First-principles data

- PtAuPb2 [Pmma, no. 51]: MS2 density of states within about 0.2 eV of the Fermi level 0.455 states/eV per atom